Computed values

## orthorhombic Zn$_5$S$_3$SeTe (space group Imm2), (100) surface, 7.9 Å thick film
DFT-LDA results
ionization energy: 5.25 eV

## Mn2PAs (space group Pmc21), (010) surface, 17.7 Å film
AM05 results
net magnetic moment: 0.84 μB/atom